Calculated properties

Task: estimate the PET-MAD-S 1.6 (machine-learned potential) result for BaPtBi (P6_3/mmc, hexagonal).
Answer: shear modulus (VRH average) 16.43 GPa, VRH-averaged elastic modulus E 44.56 GPa, c11 92.06 GPa, c12 74.58 GPa, c13 22.28 GPa and c33 68.35 GPa

Task: estimate the r2SCAN result for Mn3Co2Te6 (R-3, rhombohedral) (remark: doubtful).
Answer: shear modulus (VRH average) 25.83 GPa, VRH-averaged elastic modulus E 67.67 GPa, c11 100.4 GPa, c12 41.41 GPa, c13 45.74 GPa and c33 72.22 GPa

Task: estimate the MACE-MPA-0 (machine-learned potential) result for HfZrNi4Cu6 (Immm, orthorhombic).
Answer: shear modulus (VRH average) 66.02 GPa, VRH-averaged elastic modulus E 173.6 GPa, ω_max(Γ) of the simulation cell 342.2 1/cm, ΔH_mix relative to ZrNi2Cu3 (P6/mmm) and HfNi2Cu3 (P6/mmm) 0.107 meV/atom, isotropic Poisson ratio (VRH) 0.315 and longitudinal sound velocity vl (polycrystalline) 5.166 km/s

Q: What does GAM give for Ba2TiSnO6 (P4/mmm, tetragonal)?
A: The shear modulus (VRH average) is 91.18 GPa, the VRH-averaged elastic modulus E is 224.9 GPa, the c11 is 272.4 GPa, the c12 is 64.05 GPa, the c13 is 88.55 GPa and the c33 is 237.1 GPa.